YPdGeSi (Cmcm, orthorhombic) (+0.5% biaxial strain in the (010) plane) was studied in DFT (r2SCAN), where its longest distance from Si to its first shell of neighbours equals 2.426 Å and its strain normal to the (010) plane equals -0.602 %.
Ge3Sn3Si2 (Cm) (+0.5% biaxial strain in the (001) plane) was studied in hybrid DFT (HSE06), where its longest distance from Si to its first shell of neighbours equals 2.628 Å and its strain normal to the (001) plane equals -0.391 %.
Within DFT (PBEsol), URh2Si2 (Fmmm, orthorhombic) is found to have a longest distance from Si to its first shell of neighbours of 2.391 Å.
Within hybrid DFT (HSE06), Si2CN4 (Aea2, orthorhombic) is found to have a longest distance from Si to its first shell of neighbours of 1.729 Å.